Simulation summary

Crystal & Case & Functional & Remark & Absolute IR intensity A per cell (E-field perpendicular to the surface) [km/mol] \\
\hline
clean, 2×1-reconstructed (001) face of silicon & band of the bend of SiH bonded to three Si (2 modes per cell) at the reacting site after the step SiH3CH3(g) → SiH2CH3* + H* (at the two atoms of one dimer (bare Si and bare Si)), 2.4 nm² surface cell & r2SCAN+rVV10 & not checked against measurements; this method's intensities are noisy on Si and Ge, and weak ones by twofold or more; the product may have lower forms & 0.9 \\
α-cristobalite SiO2(101) with 4.9 single silanols per nm² & band of the umbrella of CH3 bonded to N (3 modes per cell) at the reacting site after the step O-H* + Hf(NEtMe)4 → O-Hf(NEtMe)3* + HNEtMe, 1.6 nm² cell & r2SCAN+rVV10 & not checked against measurements; the product may have lower forms & 0.5 \\
β-Si$_3$N$_4$(0001) functionalized with NH$_2$ at 6.0/nm² and NH at 6.0/nm² & band of the scissor of NH2 bonded to Si (4 modes per cell) at the reacting site after the step Mo(CO)6 → Mo(CO)5* + CO, 1.5 nm² surface cell & r2SCAN+rVV10 & not checked against measurements; the product may have lower forms & 82 \\
hydroxylated α-Al2O3(0001), with 15.3 bridging OH per nm² & band of the bend of OH bonded to two Al (mixed with the bend of OH bonded to two Al and Hf; the highest in wavenumber of 4 such; one mode per cell) at the reacting site after the step O-H* + Hf(MeCp)2Me(OMe) → O-Hf(MeCp)2(OMe)* + CH4, 1.4 nm² cell & GGA-PBEsol & not checked against measurements; the product may have lower forms & 1.8 \\